Calculated properties

When Na3NpZr2N6 in C2/m is calculated with r²SCAN shifted to the HSE06 gap, the n(589 nm, E ⊥ ab) is 2.58, the na(589 nm) is 3.28 and the refractive index n along [010] at λ = 589 nm is 3.31.
When RbH2SI in Pmma is calculated with r²SCAN+rVV10 shifted to the HSE06 gap, the na(589 nm) is 1.65, the refractive index n along [010] at λ = 589 nm is 1.76 and the refractive index along the c axis at 589 nm is 1.75.
We ran r²SCAN+rVV10 shifted to the HSE06 gap on C17H18OS2 in Iba2 and found that its na(589 nm) is 1.73, its refractive index n along [010] at λ = 589 nm is 1.83 and its refractive index along the c axis at 589 nm is 1.82.
When CrNpSe4 in P2/m is calculated with r²SCAN+rVV10 shifted to the HSE06 gap, the refractive index n along [010] at λ = 589 nm is 3.33, the refractive index n for 589 nm light polarised at 14° to the c axis is 3.28 and the refractive index at 589 nm in a direction 14° from the a axis is 4.24.
When YCu3Te3 in R-3 is calculated with r²SCAN shifted to the HSE06 gap, the ordinary refractive index at 589 nm is 4.35 and the refractive index along the c axis at 589 nm is 4.41.
When Pb2HgO2I2 in C2/m is calculated with r²SCAN shifted to the HSE06 gap + SOC, the RI at 589 nm (close to the ab-plane normal) is 2.62, the refractive index n along [010] at λ = 589 nm is 2.73 and the refractive index at 589 nm in a direction 4° from the a axis is 2.93.
When C2H10Cl2N2Pt in P4/mnc is calculated with r²SCAN+rVV10 shifted to the HSE06 gap, the ordinary refractive index at 589 nm is 1.87 and the refractive index along the c axis at 589 nm is 1.93.
We ran r²SCAN+rVV10 shifted to the HSE06 gap on C14H18Cl2HgN2 in P-4b2 and found that its ordinary refractive index at 589 nm is 1.85 and its refractive index along the c axis at 589 nm is 1.66.